DFT results

tetragonal SrBi2Ta2O9, Bi–Sr antisite pair, charge: 0 by DFT (r2SCAN) -> energy required to interchange two atoms on nearby lattice sites 0.28 eV
CuBe [Pm-3m], Be–Cu antisite pair, charge: 0 by DFT (r2SCAN) -> energy required to interchange two atoms on nearby lattice sites 0.73 eV
RuO2 [Pa-3], O–Ru antisite pair, charge: 0 by DFT (r2SCAN) (remark: ends as another defect, in which an exchanged atom lies far from the site that it was given) -> energy required to interchange two atoms on nearby lattice sites 6.91 eV
PdGa [P213], Ga–Pd antisite pair, charge: 0 by DFT (r2SCAN) -> energy required to interchange two atoms on nearby lattice sites 1.94 eV
Pt6Si5 [P21/m], Pt and Si on each other's sites, charge: 0 by DFT (r2SCAN) -> energy required to interchange two atoms on nearby lattice sites 2.00 eV
LaRh3Si2 [Imma], Rh–Si antisite pair, charge: 0 by DFT (r2SCAN) -> energy required to interchange two atoms on nearby lattice sites 3.70 eV
Hf3Si2 [P4/mbm], Hf–Si antisite pair, charge: 0 by DFT (r2SCAN) -> energy required to interchange two atoms on nearby lattice sites 5.20 eV
Mg2SnSiP4 [I-4], Si–Sn antisite pair, charge: 0 by DFT (r2SCAN) -> energy required to interchange two atoms on nearby lattice sites 0.21 eV
MgNb2O6 [Pbcn], Mg and Nb on each other's sites, charge: 0 by DFT (r2SCAN) -> energy required to interchange two atoms on nearby lattice sites 1.36 eV
Sr6YFe(BO3)6 [R-3], Sr and Y on each other's sites, charge: 0 by r²SCAN+U -> energy required to interchange two atoms on nearby lattice sites 0.86 eV
Ca5Au2 [C2/c], Au–Ca antisite pair, charge: 0 by DFT (r2SCAN) (remark: ends as another defect, in which an exchanged atom lies far from the site that it was given) -> energy required to interchange two atoms on nearby lattice sites 2.11 eV
Mg3TeO6 [R-3], Mg–Te antisite pair, charge: 0 by DFT (r2SCAN) -> energy required to interchange two atoms on nearby lattice sites 5.59 eV
Fe2Al3Si3 [P21/c], Al–Si antisite pair, charge: 0 by DFT (r2SCAN) -> energy required to interchange two atoms on nearby lattice sites 0.20 eV
Sr2YGaTe5 [Cmc21], Sr and Y on each other's sites, charge: 0 by r²SCAN+rVV10 -> energy required to interchange two atoms on nearby lattice sites 0.81 eV
HgWO4 [C2/c], Hg–W antisite pair, charge: 0 by DFT (r2SCAN) (remark: ends as another defect, in which an exchanged atom lies far from the site that it was given) -> energy required to interchange two atoms on nearby lattice sites 3.28 eV
Ba2CaPd3O6 [Fmmm], Ba–Ca antisite pair, charge: 0 by DFT (r2SCAN) -> energy required to interchange two atoms on nearby lattice sites 2.05 eV
CoRu3 [P-6m2], Co–Ru antisite pair, charge: 0 by DFT (r2SCAN) -> energy required to interchange two atoms on nearby lattice sites 0.07 eV
blossite (Cu2V2O7), Cu–V antisite pair, charge: 0 by DFT (r2SCAN) -> energy required to interchange two atoms on nearby lattice sites 2.32 eV
Cu3Si [Pmmn], Cu–Si antisite pair, charge: 0 by DFT (r2SCAN) -> energy required to interchange two atoms on nearby lattice sites 0.72 eV
ZnAl2Te4 [I-4], Al and Zn on each other's sites, charge: 0 by r²SCAN+rVV10 -> energy required to interchange two atoms on nearby lattice sites 0.30 eV
Ti3O [P312], O–Ti antisite pair, charge: 0 by DFT (r2SCAN) (remark: ends as another defect, in which an exchanged atom lies far from the site that it was given) -> energy required to interchange two atoms on nearby lattice sites 5.71 eV
HfNb2C2 [Immm], Hf–Nb antisite pair, charge: 0 by DFT (r2SCAN) -> energy required to interchange two atoms on nearby lattice sites 0.48 eV
Sr3CaIrO6 [R-3c], Ca–Sr antisite pair, charge: 0 by DFT (r2SCAN) -> energy required to interchange two atoms on nearby lattice sites 0.97 eV
YPdGe [Imm2], Ge and Pd on each other's sites, charge: 0 by DFT (r2SCAN) -> energy required to interchange two atoms on nearby lattice sites 1.44 eV
HfMn6Sn6 [P6/mmm], Hf–Sn antisite pair, charge: 0 by DFT (r2SCAN) -> energy required to interchange two atoms on nearby lattice sites 1.28 eV
VSiF6 [R-3], Si–V antisite pair, charge: 0 by r²SCAN+U -> energy required to interchange two atoms on nearby lattice sites 5.21 eV
Co7NiSi16 [Fm-3m], Co and Ni on each other's sites, charge: 0 by DFT (r2SCAN) -> energy required to interchange two atoms on nearby lattice sites 0.00 eV
Ba3YB9O18 [P63/m], Ba and Y on each other's sites, charge: 0 by DFT (r2SCAN) -> energy required to interchange two atoms on nearby lattice sites 2.30 eV
Zn3Sb4O6F6 [I-43m], Sb–Zn antisite pair, charge: 0 by DFT (r2SCAN) -> energy required to interchange two atoms on nearby lattice sites 2.24 eV
MoFe4Al3 [P4/mmm], Al and Mo on each other's sites, charge: 0 by DFT (r2SCAN) -> energy required to interchange two atoms on nearby lattice sites 0.35 eV
AlTi4N3 [P63/mmc], Al and Ti on each other's sites, charge: 0 by DFT (r2SCAN) -> energy required to interchange two atoms on nearby lattice sites 2.96 eV
Ba2CoB6O12 [R-3], Ba–Co antisite pair, charge: 0 by r²SCAN+U -> energy required to interchange two atoms on nearby lattice sites 3.22 eV